{"compound": "the reaction cyclo[C(C(CH3)2)CHCHC(CH3)CHCH]* → cyclo[C(C(CH2)(CH3))CHCHC(CH3)CHCH]* + H* on Ru(10-11)", "method": "harmonic transition-state theory on optB88-vdW//rev-vdW-DF2", "remark": "the same calculation in rev-vdW-DF2 missed its lab check on barriers", "log10 of the forward rate constant in s⁻¹ (200 °C)": 10.2, "log10 of the forward rate constant in s⁻¹ (300 °C)": 10.6, "log10 of the forward rate constant in s⁻¹ (400 °C)": 11.0, "log10 of the backward rate constant in s⁻¹ (300 °C, per site at unit coverages)": 5.4}
{"compound": "reaction MoCp2Cl2* → Mo(cyclo[CCHCHCHCH])CpCl2* + H* on Mo(110)", "method": "harmonic transition-state theory on optB88-vdW//rev-vdW-DF2", "remark": "the same calculation in rev-vdW-DF2 missed its lab check on barriers; it probably has a faster way to split; no saddle, as the path falls straight to the products; further bonds break past the saddle", "log10 of the forward rate constant in s⁻¹ (200 °C)": 13.0, "log10 of the forward rate constant in s⁻¹ (300 °C)": 13.0, "log10 of the forward rate constant in s⁻¹ (400 °C)": 13.0, "log10 of the backward rate constant in s⁻¹ (300 °C, per site at unit coverages)": -19.9, "log10 of the reaction probability per collision from the gas (300 °C)": 0.0}
{"compound": "the reaction Si2* → 2 Si* on Si-terminated C54-TiSi2(111)", "method": "harmonic transition-state theory on optB88-vdW//rev-vdW-DF2", "remark": "the same calculation in rev-vdW-DF2 missed its lab check on barriers; the saddle has no imaginary mode on a rigid slab; the surface itself rearranges", "log10 of the forward rate constant in s⁻¹ (200 °C)": 6.7, "log10 of the forward rate constant in s⁻¹ (300 °C)": 7.7, "log10 of the forward rate constant in s⁻¹ (400 °C)": 8.5}
{"compound": "reaction Rh(acac)2* + O* → Rh(acac)* + CH3C(O)2CHC(CH3)O* on Rh(111)", "system": "acac: acetylacetonate", "method": "harmonic transition-state theory on rev-vdW-DF2", "remark": "this method missed its lab check on barriers; close to its periodic image, so may depend on the cell's size; DFT didn't follow the whole path", "log10 of the forward rate constant in s⁻¹ (200 °C, per site at unit coverages)": -9.0, "log10 of the forward rate constant in s⁻¹ (300 °C, per site at unit coverages)": -4.8, "log10 of the forward rate constant in s⁻¹ (400 °C, per site at unit coverages)": -1.8, "log10 of the backward rate constant in s⁻¹ (300 °C, per site at unit coverages)": 7.9}
{"compound": "reaction Ir(cod)* → Ir* + cod* on Ir(211)", "system": "cod: 1,5-cyclooctadiene", "method": "harmonic transition-state theory on rev-vdW-DF2", "remark": "this method missed its lab check on barriers; only an estimate, as no saddle converged", "log10 of the forward rate constant in s⁻¹ (200 °C)": -0.6, "log10 of the forward rate constant in s⁻¹ (300 °C)": 1.8, "log10 of the forward rate constant in s⁻¹ (400 °C)": 3.4, "log10 of the backward rate constant in s⁻¹ (300 °C, per site at unit coverages)": 3.5}
{"compound": "conversion of surface-bound Me-amd and HCOOH into surface-bound HMe-amd and HCOO on copper (111)", "system": "HMe-amd: N,N'-dimethylacetamidine, Me-amd: N,N'-dimethylacetamidinate", "method": "harmonic transition-state theory on optB88-vdW//rev-vdW-DF2", "remark": "the same calculation in rev-vdW-DF2 missed its lab check on barriers", "log10 of the forward rate constant in s⁻¹ (200 °C, per site at unit coverages)": 12.7, "log10 of the forward rate constant in s⁻¹ (300 °C, per site at unit coverages)": 12.5, "log10 of the forward rate constant in s⁻¹ (400 °C, per site at unit coverages)": 12.3, "log10 of the backward rate constant in s⁻¹ (300 °C, per site at unit coverages)": 9.3}
{"compound": "transfer of one fluorine atom from adsorbed Al(CH3CH(CH2)CH3)F2 to the Al/Co-terminated CoAl(110) surface leaving adsorbed Al(CH3CH(CH2)CH3)F", "method": "harmonic transition-state theory on optB88-vdW//rev-vdW-DF2", "remark": "the same calculation in rev-vdW-DF2 missed its lab check on barriers", "log10 of the forward rate constant in s⁻¹ (200 °C)": 5.6, "log10 of the forward rate constant in s⁻¹ (300 °C)": 6.9, "log10 of the forward rate constant in s⁻¹ (400 °C)": 7.9, "log10 of the backward rate constant in s⁻¹ (300 °C, per site at unit coverages)": 12.0, "log10 of the reaction probability per collision from the gas (300 °C)": 0.0}
{"compound": "surface decomposition of SiCl3F* to SiCl2F* + Cl* on the Si termination of tetragonal-phase WSi2(112)", "method": "harmonic transition-state theory on r2SCAN+rVV10//rev-vdW-DF2", "remark": "the same calculation in rev-vdW-DF2 missed its lab check on barriers; DFT didn't follow the whole path; the saddle is mainly another motion than the bond's breaking", "log10 of the forward rate constant in s⁻¹ (200 °C)": 7.7, "log10 of the forward rate constant in s⁻¹ (300 °C)": 8.5, "log10 of the forward rate constant in s⁻¹ (400 °C)": 9.0, "log10 of the backward rate constant in s⁻¹ (300 °C, per site at unit coverages)": -4.8, "log10 of the reaction probability per collision from the gas (300 °C)": -4.4}
{"compound": "reaction Ti(CH3CH(CH3)O)3N* → Ti(CH3CH(CH3)O)2N* + CH3CH(CH3)O* on N/Ti-terminated TiN(100)", "method": "harmonic transition-state theory on RPBE//rev-vdW-DF2", "log10 of the forward rate constant in s⁻¹ (200 °C)": 2.1, "log10 of the forward rate constant in s⁻¹ (300 °C)": 4.0, "log10 of the forward rate constant in s⁻¹ (400 °C)": 5.3, "log10 of the backward rate constant in s⁻¹ (300 °C, per site at unit coverages)": 3.9}
{"compound": "Al(CH3)2F(ads) → Al(CH3)F(ads) + CH3(ads) on Al3Ti(110) with Al termination", "method": "harmonic transition-state theory on rev-vdW-DF2", "remark": "this method missed its lab check on barriers", "log10 of the forward rate constant in s⁻¹ (200 °C)": 11.7, "log10 of the forward rate constant in s⁻¹ (300 °C)": 11.8, "log10 of the forward rate constant in s⁻¹ (400 °C)": 11.8, "log10 of the backward rate constant in s⁻¹ (300 °C, per site at unit coverages)": 11.0, "log10 of the reaction probability per collision from the gas (300 °C)": 0.0}
{"compound": "elementary step MoO2(NH2)Cl* → MoO2(HCl)(NH)* on β-Mo2N(001) with Mo/N termination", "method": "harmonic transition-state theory on optB88-vdW//rev-vdW-DF2", "remark": "the same calculation in rev-vdW-DF2 missed its lab check on barriers; the program warned about an electronic state; probably too high; no saddle, and the path may rise further", "log10 of the forward rate constant in s⁻¹ (200 °C)": -12.5, "log10 of the forward rate constant in s⁻¹ (300 °C)": -7.7, "log10 of the forward rate constant in s⁻¹ (400 °C)": -4.3, "log10 of the backward rate constant in s⁻¹ (300 °C)": 12.9}
{"compound": "the reaction CH3C* → CH2C* + H* on Si-terminated tetragonal MoSi2(112)", "method": "harmonic transition-state theory on RPBE//rev-vdW-DF2", "log10 of the forward rate constant in s⁻¹ (200 °C)": 0.1, "log10 of the forward rate constant in s⁻¹ (300 °C)": 2.3, "log10 of the forward rate constant in s⁻¹ (400 °C)": 3.9}